formula & space group & functional & result \\
\hline
Cs2BaIn2Br6 & C2/m & r2SCAN+rVV10 & conduction-band effective mass 2° off the bc-plane normal 0.37 m_0; electron effective mass in a direction tilted 2 degrees from the c axis 2.2 m_0; effective mass of electrons along the crystallographic b axis 6.4 m_0 \\
Pr(OH)2Cl & P21/m & r²SCAN & b-axis hole effective mass 1.1 m_0; hole effective mass at 12 degrees from the direction perpendicular to the ab plane 1.9 m_0; m_h* (12° from a) 2.7 m_0 \\
CaHg(SO4)2 & P-3m1 & r²SCAN & calculated E_g 2.96 eV \\
LaCuPO & P4/nmm & r²SCAN & Bader partial charge averaged over La sites 2.01 e; Bader partial charge averaged over Cu sites 0.25 e; Bader partial charge averaged over P sites -0.92 e; Bader partial charge averaged over O sites -1.34 e \\
CdZnSe2 & P-4m2 & r2SCAN+rVV10 & first-order pressure coefficient of the electronic gap 48.2 meV/GPa; calculated derivative of the band gap with respect to ln V -2.91 eV; calculated logarithmic volume derivative of the minimum direct bandgap -2.91 eV; hydrostatic bulk modulus 60.4 GPa \\
Sc5ZrNi6 & Cmmm & r²SCAN & unscreened plasma energy of the conduction electrons 5.56 eV; minimum unscreened plasma energy over polarizations 5.33 eV; first (lowest) plasmon energy 13.40 eV; total solar absorptance of an opaque surface 42 %; VLT (10 nm film) 43 %; hyperbolic window width 0.00 eV \\
C14H23NO2 & P-1 & r2SCAN+rVV10 & average volume of carbon atoms by Bader partitioning 9.3 Å3; average volume of hydrogen atoms by Bader partitioning 6.3 Å3; average volume of oxygen atoms by Bader partitioning 16.5 Å3; average volume of nitrogen atoms by Bader partitioning 12.7 Å3 \\
Sr2NiF6 & P42/mnm & r2SCAN+U & effective mass of electrons in the (001) plane 20 m_0 \\
CoNi6Al & P4/mmm & r²SCAN & average volume of cobalt atoms by Bader partitioning 10.3 Å3; average volume of nickel atoms by Bader partitioning 11.9 Å3; average volume of aluminum atoms by Bader partitioning 5.0 Å3 \\
Na2ZrI6 & R-3 & r2SCAN+rVV10 & cell volume per atom 37.6 Å^3/atom \\
Mg3Ni2Cu & Cmmm & r²SCAN & bulk elastic modulus 90 GPa \\
BaPdSb & P63/mmc & r2SCAN+rVV10 & calculated band gap including spin-orbit coupling 0.00 eV \\
Ba2MgSbO6 & Fm-3m & r²SCAN & number of electrons in occupied 5p states per Ba atom 5.9; band center ε_5p − E_F of occupied Ba states -10.08 eV; number of electrons in occupied 5s states per Sb atom 0.6; band center ε_5s − E_F of occupied Sb states -7.36 eV; number of electrons in occupied 5p states per Sb atom 1.0; band center ε_5p − E_F of occupied Sb states -4.10 eV \\
Tl3MoBr7 & Cm & r2SCAN+U+rVV10 & EFG V_zz (Mo) 1.69 ×10²¹ V/m²; EFG asymmetry parameter η at the Mo site 0.06; Mo NQCC (absolute value) 0.899 MHz; frequency of the uppermost Mo NQR line 0.269 MHz \\
BaCaBi3 & Pnna & r2SCAN+rVV10 & average volume of barium atoms by Bader partitioning 29.4 Å3; average volume of calcium atoms by Bader partitioning 16.1 Å3; average volume of bismuth atoms by Bader partitioning 43.0 Å3 \\
K2Ac2Zr3O10 & I4/mmm & r²SCAN & energy spacing of the two uppermost valence bands 0.00 eV \\